First-principles data

With HSE06, we obtain for SrFe2Sb2 (space group P-3m1) (on the lattice of SrMn2Sb2) (remark: doubtful: it relaxed to a cell whose proportions differ from the given one's by over 8%) a magnetic moment of 1.55 μB per atom.